Computed values

## silver(I) phosphate (Ag3PO4) (P-43n), temperature: 300
self-consistent phonons (a learned potential corrected by r2SCAN, on DFT's structure as the potential relaxed it when warm) results
anharmonicity σ, without zero-point motion, at 300 K by SCPH in a potential corrected to r2SCAN: 0.30